When CsMgF3 [Pm-3m] (+2.4% biaxial strain in the (001) plane, other dimensions held) is calculated with PBEsol (remark: without LO-TO splitting), the top zone-centre optical mode is 303 cm^-1.